DFT results

Q: What does r²SCAN+rVV10 give for AgZnInSe3 (space group Cm)?
A: The highest principal lattice thermal conductivity (LTC) at 300 K from an r2SCAN phonon BTE calculation is 1.58 W m⁻¹ K⁻¹.

Task: estimate the DFT-r2SCAN result for CaAl2Si2-type Mg₂BaAs₂ (space group P3̄m1).
Answer: highest principal lattice thermal conductivity (LTC) at 300 K from an r2SCAN phonon BTE calculation 6.67 W m⁻¹ K⁻¹

Q: What does DFT-r2SCAN give for Ga₂Pb₂Ca₃SiO₁₂ (space group I4₁/acd)?
A: The highest principal lattice thermal conductivity (LTC) at 300 K from an r2SCAN phonon BTE calculation is 4.20 W m⁻¹ K⁻¹.

Q: What does DFT-r2SCAN give for Li₂GeO₃ (lithium metagermanate) (space group Cmc2₁)?
A: The highest principal lattice thermal conductivity (LTC) at 300 K from an r2SCAN phonon BTE calculation is 17.20 W m⁻¹ K⁻¹ and the r2SCAN isotope effect P = (κ_pure − κ_nat)/κ_nat on the lattice thermal conductivity at 300 K is 2.56 %.

Q: What does DFT-r2SCAN give for Ga₂Mg₂BaN₄ (space group P4/m) (temperature: 300, grain: 20)?
A: The highest principal lattice thermal conductivity (LTC) at 300 K from an r2SCAN phonon BTE calculation is 12.32 W m⁻¹ K⁻¹, the lattice contribution to the thermal conductivity at 300 K (directional average, single isotope per element, r2SCAN + BTE) is 7.97 W m⁻¹ K⁻¹, the proportion of heat-carrying phonon scattering due to four-phonon interactions in an r2SCAN BTE calculation at 300 K is 5.1 %, the thermal-conductivity-weighted median phonon mean free path at 300 K from r2SCAN BTE calculations is 55.6 nm, the a-axis lattice thermal conductivity at 300 K (r2SCAN, phonon BTE) is 5.57 W m⁻¹ K⁻¹ and the b-axis κ_l at T = 300 K obtained by solving the BTE with the r²SCAN functional is 5.57 W m⁻¹ K⁻¹.

Q: What does DFT-r2SCAN give for ZnYAsO (space group P4/nmm)?
A: The highest principal lattice thermal conductivity (LTC) at 300 K from an r2SCAN phonon BTE calculation is 6.54 W m⁻¹ K⁻¹ and the r2SCAN isotope effect P = (κ_pure − κ_nat)/κ_nat on the lattice thermal conductivity at 300 K is 0.55 %.